{"formula": "Ba₃Al₂Si₂", "sg": "Immm", "case": "(010) slab, 10.0 Å film", "xc": "PBE", "computed band gap [eV]": 0.00}
{"formula": "Ge₃Si", "sg": "P6₃mc", "case": "(101̄0) slab, 10.2 Å film, hydrogen-capped", "xc": "HSE06@PBE", "computed band gap [eV]": 1.46}
{"formula": "Na2S", "sg": "Pnma", "xc": "HSE06@PBE", "computed band gap [eV]": 3.24}
{"formula": "Pb5S2Se3", "sg": "C2/m", "case": "(110) surface, 16.4 Å film", "xc": "PBE", "computed band gap [eV]": 0.94}
{"formula": "NaSrAs", "sg": "P6̄2m", "case": "(101̄0) slab, 6.7 Å film", "xc": "WC", "computed band gap [eV]": 0.45}
{"formula": "Li3AuS2", "sg": "Ibam", "case": "(010) surface, 5.6 Å film", "xc": "HSE06@PBE", "computed band gap [eV]": 3.11}
{"formula": "Pt₂Ga₃", "case": "slab model of the (0001) surface, about 10 Å thick, with Ge for the outermost Ga", "xc": "RPBE", "computed band gap [eV]": 0.00}
{"formula": "SrCd₂P₂", "case": "slab model of the (0001) surface, about 15 Å thick (on the ordered crystal's own axes), with Zn for the outermost Cd", "xc": "PBEsol", "computed band gap [eV]": 0.41}
{"formula": "orthorhombic GeS", "sg": "Pnma", "xc": "r2SCAN", "computed band gap [eV]": 1.27, "experiment": "band gap = 1.65 eV (orthorhombic, direct)"}
{"formula": "stranskiite (CuZn₂As₂O₈)", "case": "(001) slab, 6.3 Å film", "xc": "PBEsol", "computed band gap [eV]": 0.82}
{"formula": "Cd₂SeS", "sg": "Cm", "xc": "GLLB-SC", "computed band gap [eV]": 1.68}
{"formula": "Cd₂Zn₂SeTe₃", "sg": "R3m", "xc": "PBE0", "computed band gap [eV]": 1.91}